Computed values

Q: What does r2SCAN with HSE06 band edges give for Sc on Y's site in YSc2N3 (space group P-3m1) (in the growth that favours it most)?
A: The formation energy in the 0 charge state with the Fermi level at the valence band maximum is -0.08 eV.

Q: What does r2SCAN with HSE06 band edges give for an O_i center in thortveitite-type YPS (remark: further charges may be stable)?
A: The zero-phonon energy for electron capture at a centre of charge 0 is 3.82 eV.

Q: What does r2SCAN+rVV10 give for Ba2Ir2GeSi (space group P4mm, No. 99)?
A: The free-carrier plasma frequency is 2.22 eV, the rms band velocity at the Fermi level is 3.33 ×10⁵ m/s, the ρ_0 × λ is 35.5 ×10⁻¹⁶ Ω m², the minimum plasma frequency is 1.39 eV, the largest principal value of ω_p is 2.54 eV and the ρλ product along the best axis is 28.5 ×10⁻¹⁶ Ω m².

Task: estimate the r2SCAN + SOC result for holes in CsMnO4 (space group Pnma) (remark: The holes are so heavy that they may hop rather than move in bands, which the calculation assumes).
Answer: maximum power factor divided by relaxation time at 600 K 9.6 ×10¹⁰ W/(m K² s) and maximum power factor divided by relaxation time at 900 K 9.0 ×10¹⁰ W/(m K² s)

Task: estimate the r2SCAN + SOC result for V4Mn5Fe (space group P4/mmm, No. 123).
Answer: magneto-crystalline anisotropy energy density K_MCA -0.25 MJ/m³ and magnetocrystalline anisotropy energy -0.021 meV per magnetic atom

Q: What does DFT (r2SCAN) give for Ba3AgAl (space group P2_1/m, No. 11)?
A: The DOS at E_F is 0.80 per eV per atom and the bare Sommerfeld coefficient is 9.40 mJ/(mol K²).

Task: estimate the DFT (r2SCAN) result for Ti2AuAl (space group P4/mmm).
Answer: molecular-field ordering temperature 267 K and Θ_CW 243 K

Q: What does r2SCAN with HSE06 band edges give for a Si_V center in tetragonal zircon bismuth vanadium tetraoxide (remark: further charges may be stable)?
A: The (0/-) acceptor level above the valence band is 0.34 eV.

Task: estimate the r2SCAN+rVV10 result for Ca3PI3 (space group I4_132, No. 214) (at a temperature of 300 K).
Answer: κ_ph 1.4 W/m·K, lattice thermal conductivity at a crystallite size of 100 nm 0.92 W/m·K and phonon thermal diffusivity 1.2 mm²/s

Task: estimate the r2SCAN with HSE06 band edges result for a Nb_Hf center in Na5Hf2F13 (space group C2/m, No. 12) (at the chemical potential limit most favorable to the defect).
Answer: E_form (E_F at midgap) -0.94 eV

Task: estimate the r2SCAN + SOC result for Fe6CN (space group R-3, No. 148).
Answer: Fe orbital moment for magnetization along the c axis 0.052 μ_B, C orbital moment for magnetization along the c axis -0.002 μ_B, local orbital moment on Fe for spin quantisation along the a axis 0.052 μ_B and local orbital moment on C for spin quantisation along the a axis -0.002 μ_B

Q: What does r2SCAN+rVV10 with HSE06 band edges give for CuAu(101) on LaInO3(010) (orthorhombic perovskite structure)?
A: The Schottky barrier to the conduction band is 2.34 eV.

Q: What does r2SCAN + SOC give for Ta2NiSe5 (space group Cmcm) (remark: The undoped crystal's own electrons and holes change the coefficient by 10 μV/K or more up to 10²⁰ per cm³ at 300 K, up to 10²¹ at 600 K and up to 10²¹ at 900 K, and the second set's often at heavier doping and lower temperature too. Those values, of which some even have their sign reversed, hang on the overlap, and on giving electrons and holes the same relaxation time. r2SCAN can close a real gap)?
A: The thermopower of the undoped material at 300 K assuming DOS-proportional scattering is 8 uV/K.

Task: estimate the r2SCAN+rVV10 result for Cs2Rb2HgSb2 (space group R-3m, No. 166).
Answer: V_zz(Hg) -66.7 ×10²¹ V/m², asymmetry parameter η of the Hg EFG tensor 0.00, magnitude of the Hg quadrupole coupling constant 624 MHz and highest nuclear quadrupole resonance frequency of mercury 312 MHz

Task: estimate the DFT (r2SCAN) result for RhIrPt (space group I4mm, No. 107).
Answer: V_zz(Ir) 0.69 ×10²¹ V/m², asymmetry parameter η of the Ir EFG tensor 0.00, magnitude of the Ir quadrupole coupling constant 13.7 MHz and highest nuclear quadrupole resonance frequency of iridium 6.84 MHz

Task: estimate the DFT (r2SCAN) result for CaYAuSi3 (space group Fmmm, No. 69).
Answer: reflectance dip wavelength 400 nm and reflectance at the dip 44 %

Q: What does r2SCAN+rVV10 with HSE06 band edges give for a Cd_i center in ordered Mg0.25Cd0.75Te (space group P-43m, No. 215) (remark: further charges may be stable)?
A: The (2+/0) transition level above the valence band is 1.57 eV and the (2+/0) transition level below the conduction band is 0.43 eV.

Q: What does HSE06 + SOC give for holes in Zn4B6O12S (space group I-43m, No. 217)?
A: The thermoelectric power at 900 K and a carrier density of 1e+18 cm⁻³ is 901 uV/K, the thermoelectric power at 900 K and a carrier density of 1e+19 cm⁻³ is 703 uV/K, the thermoelectric power at 900 K and a carrier density of 1e+20 cm⁻³ is 504 uV/K and the thermoelectric power at 900 K and a carrier density of 1e+21 cm⁻³ is 307 uV/K.

Q: What does r2SCAN+rVV10 with HSE06 band edges give for a Mn_Sc center in Sc2TeSe2 (space group Immm, No. 71) (at the chemical potential limit most favorable to the defect)?
A: The E_form (E_F at midgap) is 0.55 eV.

Task: estimate the DFT (r2SCAN) result for La8Ir3 (space group R-3, No. 148).
Answer: V_zz(Ir) -20.7 ×10²¹ V/m², asymmetry parameter η of the Ir EFG tensor 0.38, magnitude of the Ir quadrupole coupling constant 409 MHz and highest nuclear quadrupole resonance frequency of iridium 209 MHz

Q: What does r2SCAN+rVV10 with HSE06 band edges give for a Gd_Cd center in CdIn4As4S (space group R3m, No. 160) (remark: 4f levels left out)?
A: The (+/0) donor level above the valence band is 0.47 eV and the (+/0) donor level below the conduction band is 0.00 eV.

Q: What does r2SCAN+U give for Li2CoFeO4 (space group Imma)?
A: The hull distance is 37 meV atom⁻¹ and the density ρ is 4.69 g cm⁻³.

Task: estimate the r2SCAN with HSE06 band edges result for a La_Ba center in Ba3Hf2O7 (space group I4/mmm, No. 139) (Wyck. 4e, frac. coords 0 0 0.19, defect's lowest-energy growth limit) (remark: further charges may be stable).
Answer: E_form (E_F at midgap) -0.84 eV

Task: estimate the HSE06 + SOC result for holes in HfFeIrAl (space group F-43m).
Answer: thermoelectric power at 300 K and a carrier density of 1e+18 cm⁻³ 442 uV/K, thermoelectric power at 300 K and a carrier density of 1e+19 cm⁻³ 248 uV/K, thermoelectric power at 300 K and a carrier density of 1e+20 cm⁻³ 90 uV/K and thermoelectric power at 300 K and a carrier density of 1e+21 cm⁻³ 31 uV/K

Task: estimate the DFT (r2SCAN) result for the 197Au nuclear gamma resonance (NGR) spectrum of LaAu2Al2 (space group I4/mmm, No. 139).
Answer: gold quadrupole splitting Δ 0.44 mm/s, V_zz(Au) 4.14 ×10²¹ V/m² and asymmetry parameter η of the Au EFG tensor 0.00

Q: What does r2SCAN+U shifted to the HSE06 gap give for trirutile LiFe2F6 (space group P4_2nm, No. 102)?
A: The direct absorption onset at α = 10 μm⁻¹ is 3.55 eV.

Task: estimate the r2SCAN + SOC result for HfCrFe (space group Imma).
Answer: local orbital moment on Hf with [1 0 0.07] as the spin quantisation axis -0.016 μ_B, local orbital moment on Cr with [1 0 0.07] as the spin quantisation axis -0.059 μ_B, local orbital moment on Fe with [1 0 0.07] as the spin quantisation axis 0.038 μ_B, local orbital moment on Hf with [−0.15 0 1] as the spin quantisation axis -0.020 μ_B, local orbital moment on Cr with [−0.15 0 1] as the spin quantisation axis -0.039 μ_B and local orbital moment on Fe with [−0.15 0 1] as the spin quantisation axis 0.052 μ_B

Q: What does r2SCAN+rVV10 and r2SCAN give for Mg4Se3S (space group R3m)?
A: The hole polaron coupling constant (Froehlich alpha) is 2.13, the polaron binding energy E_p (holes) is 100 meV and the polaron mass for holes is 3.3 m_e.

Task: estimate the DFT (r2SCAN) result for the 189Os nuclear gamma resonance (NGR) spectrum of PuOsB4 (space group Pbam, No. 55).
Answer: Os Mössbauer isomer shift with respect to the ¹⁸⁹Ir source -0.04 mm/s, e²qQ for Os -4.87 mm/s, V_zz(Os) -6.84 ×10²¹ V/m² and asymmetry parameter η of the Os EFG tensor 0.90

Q: What does r2SCAN + SOC give for electron transport in Ba5In4Te4S7 (space group Imm2, No. 44)?
A: The maximum power factor divided by relaxation time at 300 K is 3.8 ×10¹⁰ W/(m K² s), the maximum power factor divided by relaxation time at 600 K is 13 ×10¹⁰ W/(m K² s) and the maximum power factor divided by relaxation time at 900 K is 23 ×10¹⁰ W/(m K² s).

Task: estimate the DFT (r2SCAN) result for TiTa(PO4)3 (space group R3c, No. 161) (at a temperature of 300 K).
Answer: cutoff frequency for 90% of the phonon heat transport 303 cm⁻¹

Task: estimate the DFT (r2SCAN) result for MgSb2O4 (space group P4_2/mbc, No. 135).
Answer: effective mass of the electron polaron 2.1 m_e